Formula & Space group & System & Functional & Remark & Result \\
\hline
Si dangling bond back-bonded to two Si atoms and one O atom near the interface of a Si(001)/SiO2/Al-doped HfO2 stack & - & 0.4 Å into the Si from interface 4, the lower (001) face of Si against SiO2, total charge 0, reaction: Si• + H2 → Si-H + H & DFT (r2SCAN) & one path at one site in one model; the released atom ends up bonded, not free; an end point may not be fully relaxed; more than one step, with one saddle converged; the same calculation in HSE06 missed its lab check & energy of the transition state relative to the neutral dangling bond alone and H2 in the gas 0.95 eV \\
clean Rh(111) & - & ordered monolayer of the phosphonic acid C11H25O4P (R-PO(OH)2 → RPO3H* + ½ H2, R = 11-hydroxyundecyl), packing density 4.02 molecules/nm², 1 per supercell & rev-vdW-DF2 & this kind of calculation missed its lab check; such changes were mostly too negative & change in work function on coating -1.63 eV \\
bulk MnCl2 & R-3m & etch reaction MnCl2(s) + 2 PF3(g) → MnCl2(PF3)2(g) & r2SCAN+rVV10 & - & overall reaction energy per atom removed 1.51 eV \\
reaction Cu(C2H4)* → Cu* + C2H4* on Al/Cu-terminated η2-CuAl(001) (axes b < c < a) & - & - & rev-vdW-DF2 & this method puts whole depositions too far uphill & reaction energy (each species adsorbed separately) -0.16 eV \\
shorted capacitor of wurtzite Al0.67Sc0.33N (0001) on Pt(111) and under Nb-ended NbN(111) & - & 8 cation planes thick, ordered alloy with zigzag chains of the rarer cation, fcc Pt and rock-salt NbN strained to fit the film, abrupt single-domain model, at the top electrode & PBEsol with a finer k-mesh on r2SCAN+rVV10 geometries & the same calculation in r2SCAN+rVV10 missed its lab check; the top electrode is strained by up to 5.0%; a band edge is near the Fermi level in r2SCAN+rVV10, so carriers may spill into the film; includes any change in the interface's bonding & change in the electron barrier on polarization switching (pointing away from the electrode minus toward it) 0.95 eV \\
ZnTe & F-43m, cubic & Mn in an interstitial position & r2SCAN+rVV10 & the guest may have taken a host atom's site & distance from the Mn atom to its nearest neighbour, Zn (charge +1) 2.50 Å; distance from the Mn atom to its nearest neighbour, Zn (charge 0) 2.54 Å \\
the reaction SiH(CH3)3* → SiH(CH3)2* + CH3* on Ir(111) precovered with 2.5 Me-amd per nm² & - & 1.61 nm² cell, Me-amd: N,N'-dimethylacetamidinate & r2SCAN+rVV10//rev-vdW-DF2 & the same calculation in rev-vdW-DF2 missed its lab check on clean surfaces' barriers; the clean surface's value is doubtful; the clean surface's cell may differ in width & energy of the transition state less that on the clean surface, both relative to the gas 0.79 eV \\
monoclinic ZrO2 & - & Nb substitutional on Zr adjacent to a Si substitutional on Zr, ground-state configuration in each charge state & DD-r2SCAN & not checked against measurements & relaxation volume (charge -1, Fermi level at the valence band top) 4.3 Å³; relaxation volume (charge -1, Fermi level at the conduction band bottom) 4.0 Å³ \\
amorphous In-Ga-Zn-O (In:Ga:Zn = 5:1:6) & - & O atom (bonded to 1 In, 1 Ga and 1 Zn; 2.83 Å from the defect) at an O vacancy holding two H (charge +2; as one H on metal and a hydroxyl; the missing O was bonded to 4 Zn; nearest metals Zn at 1.9 Å, Zn at 1.9 Å, Zn at 2.0 Å, Zn at 2.0 Å and Ga at 3.6 Å) & DFT (r2SCAN) & not checked against measurements; a learned potential made the glass; without the cell's charged background, about 0.2 eV higher per unit of positive charge; with the core hole its sign may differ & initial-state O 1s binding-energy shift (relative to its element's mean in the defect-free film) 0.67 eV; initial-state O 1s binding-energy shift (relative to the same atom without the defect) 0.23 eV \\
amorphous In-Ga-Zn oxide (In:Ga:Zn = 2:3:1) & - & O atom (neighbours Zn at 1.98 Å (which has 5 O), In at 2.14 Å (6 O), In at 2.22 Å (4 O), In at 2.35 Å (6 O); 3.53 Å from the defect) at an O vacancy (charge 0; the missing O was bonded to 1 In, 1 Ga and 1 Zn; nearest metals In at 1.8 Å, Ga at 2.0 Å, Zn at 2.2 Å, In at 3.3 Å and In at 3.5 Å), 1 eV broadening, energy scale calibrated to ZnO's measured peak & r2SCAN with a full core hole & such values missed their lab check; a learned potential made the glass; includes a lasting rearrangement of the glass & onset of the O K-edge absorption (where the cross-section reaches 0.25 Mb) 531.58 eV; centroid of the O K-edge absorption (over 528 to 548 eV) 538.28 eV; peak energy of the O K-edge absorption (1st of 2 peaks) 534.2 eV; peak energy of the O K-edge absorption (2nd of 2 peaks) 538.7 eV \\
CdF2(111) & - & reaction Cd* + 2 F* + 2 HCOOH(g) → Cd vacancy + Cd(HCOO)2(g) + 2 HF(g) at a top Cd atom (originally bonded to 7 F), 1.50 nm² cell & r2SCAN+rVV10 & this method missed its lab check on which materials etch & overall reaction energy per atom removed 3.92 eV \\
O-covered Ag(100) at a coverage of 9.0 O atoms/nm², starting from the clean surface & - & 1.33 nm² surface cell & r2SCAN+rVV10 & a rebuilt layer, which a real surface needn't reach & number of broken back bonds in the cell 44 \\
clean Co(0001) & - & Cl atom (bonded to 3 Co of the surface) of adsorbed atomic Cl, surface concentration Γ = 1.19 nm⁻² & r2SCAN ΔSCF on r2SCAN+rVV10 geometries & not checked against measurements & core-level Cl 2p3/2 binding-energy shift (relative to Cl bonded to H in gaseous HCl, after adding the adsorbate-free surface's work function) -3.71 eV; initial-state part of the Cl 2p3/2 shift (relative to Cl bonded to H in gaseous HCl, after adding the adsorbate-free surface's work function) 0.64 eV; final-state (screening) part of the Cl 2p3/2 shift (relative to Cl bonded to H in gaseous HCl, after adding the adsorbate-free surface's work function) -4.35 eV \\
HfSiO4 & I41/amd & vacancy of O next to interstitial H, charge +1, atom: O with 1 Si at 1.61 Å and 2 Hf at 2.19 to 2.23 Å, 2.4 Å from the defect & r2SCAN ΔSCF & such values missed their lab check; the H fills the vacancy & core-level O 1s binding-energy shift (relative to the perfect crystal) 0.63 eV; initial-state part of the O 1s shift (relative to the perfect crystal) 0.66 eV; final-state (screening) part of the O 1s shift (relative to the perfect crystal) -0.03 eV \\
a-Ga-Zn-O (cation ratio Ga:Zn = 2:1) & - & Ga atom (bonded to 4 O; 2.77 Å from the defect) at interstitial H (charge +1; as a hydroxyl; nearest metals Ga at 2.4 Å, Zn at 2.5 Å, Zn at 2.6 Å, Ga at 2.8 Å and Ga at 3.1 Å) & LAK on r2SCAN geometries & such values missed their lab check; a learned potential made the glass & quadrupole coupling C_Q of ⁷¹Ga 18.3 MHz \\
Si vacancy near the interface of a SiO2 layer on 4H-SiC(1-100) & - & 1.1 Å into 4H-SiC from interface 2, site bonded to 3 C + 1 O & hybrid DFT (HSE06) & one site in one model; the defect moves or rebonds away from this site; this method missed its lab check & vertical level above valence band of 4H-SiC (charge +2 to +1) 1.78 eV; relaxation energy after the vertical transition (charge +2 to +1) 0.42 eV; vertical level above valence band of 4H-SiC (charge +1 to +2) 0.77 eV; relaxation energy after the vertical transition (charge +1 to +2) 0.58 eV; mass-weighted displacement ΔQ between the charge states (+2/+1) 0.9 amu^½ Å \\
SiH3(NMe2) adsorbed on InP(100)-(2×2), ending in P dimers with one H each & - & undissociated, 0.72 molecules/nm² & r2SCAN+rVV10 & - & deformation energy of the surface 0.00 eV; deformation energy of the adsorbate 0.01 eV; interaction energy of the deformed adsorbate and surface -0.52 eV; nonlocal dispersion term of the adsorption energy -0.31 eV \\
α-cristobalite SiO2(101) surface with 4.9 single silanol groups/nm² & - & reaction O-SiH2Me* + H2O → O-SiHMe(OH)* + H2 (co-reactant's ligand exchange; following O-H* + SiH3Me → O-SiH2Me* + H2; the grafted Si is bonded to one O of the surface), 1.63 nm² supercell & transition-state theory on HSE06-D3(BJ)//r2SCAN+rVV10 with a ωB97M-V cluster correction & r2SCAN+rVV10 missed its lab check on barriers & log10 of the rate of crossing the barrier in s⁻¹ (from the gas at 1 Torr, per free site, 100 °C) -10.9; log10 of the rate of crossing the barrier in s⁻¹ (from the gas at 1 Torr, per free site, 200 °C) -8.7; log10 of the rate of crossing the barrier in s⁻¹ (from the gas at 1 Torr, per free site, 300 °C) -7.2; log10 of the rate of crossing the barrier in s⁻¹ (from the gas at 1 Torr, per free site, 400 °C) -6.2; log10 of the rate constant of crossing the barrier in s⁻¹ (from the adsorbed state, 100 °C) -8.5; log10 of the rate constant of crossing the barrier in s⁻¹ (from the adsorbed state, 200 °C) -4.6 \\
gallium at the coincidence interface of copper (111) with silicon-terminated 3C-SiC(111) & - & Cu-site substitutional solute 1.2 Å off the interface plane, 1 solute per 0.72 nm², 13:9 surface-cell ratio, 13.9° in-plane rotation, SiC under -1.4% and -1.4% strain & DFT (r2SCAN) & not checked against measurements; an idealized interface, with no sites tried inside the SiC & segregation energy from a substitutional site in bulk Cu (negative if bound) -0.06 eV \\
elementary step MoF5* → MoF4* + F* on the Si termination of Mo3Si(110) at 17.7 nm⁻² Mo precoverage & - & surface cell area 1.35 nm² & r2SCAN+rVV10//rev-vdW-DF2 & the same calculation in rev-vdW-DF2 missed its lab check on clean surfaces' barriers; the clean surface's value is doubtful; further bonds break past the saddle & energy of the transition state less that on the clean surface, both relative to the gas -3.52 eV \\
aqueous cleavage of the Zn-O bond of Zn(OH)(H2O)2-OGa(OH)2(H2O) (a cluster model of an oxide of In, Ga, Zn or Sn, such as IGZO or ITO) by HF with H3O⁺ & - & 3 additional explicit water molecules, 1 M preassociated etchant, incoming ligand binds to the metal first & ωB97M-V/C-PCM//B3LYP-D4 & this method missed its lab check; includes the metal's uptake of water; the metal may hold too few waters; forms with a further bridge, which can be much lower, were left out & Gibbs energy of the reactant complex relative to the separated reactants (25 °C) -100.8 kJ/mol; Gibbs energy of the first transition state relative to the separated reactants (Zn-F forms, 25 °C) -70.6 kJ/mol; Gibbs energy of the intermediate relative to the separated reactants (with the bond whole and a new group other than water on the metal, 25 °C) -103.7 kJ/mol; Gibbs energy of the product complex relative to the separated reactants (25 °C) -94.5 kJ/mol \\
amorphous In-Ga-Zn-O (In:Ga:Zn = 1:2:1) & - & O atom (bonded to 1 In and 2 Ga; 3.25 Å from the defect) at an O vacancy (charge 0; the missing O was bonded to 1 In, 1 Ga and 1 Zn; nearest metals Ga at 1.6 Å, Zn at 1.8 Å, In at 2.5 Å, Zn at 3.2 Å and Ga at 3.3 Å) & LAK on r2SCAN geometries & such values missed their lab check; a learned potential made the glass & quadrupole coupling C_Q of ¹⁷O 5.75 MHz \\
amorphous In-Ga oxide (In:Ga = 3:1) & - & O atom (bonded to 2 In and 1 Ga at 1.89 to 2.21 Å), defect-free, quenched sample 6 & HSE06 on r2SCAN geometries & such values missed their lab check; a learned potential made the glass & quadrupole coupling C_Q of ¹⁷O 4.29 MHz \\
wurtzite Al0.67Sc0.33N(0001) thin-film capacitor with its top and bottom Pt(111) electrodes shorted together & - & 8 cation planes thick, ordered alloy with zigzag chains of the rarer cation, fcc Pt strained to fit the film, abrupt single-domain model, polarized from bottom to top, with one added N atom in the layer of cation plane 6 from the bottom, one per 55 Å², neutral cell, planes counted from the interface that the polarization points away from & r2SCAN+rVV10 & not checked against measurements & defect-induced band shift relative to the Fermi level in cation plane 7 0.02 eV; defect-induced band shift relative to the Fermi level in cation plane 8 0.02 eV \\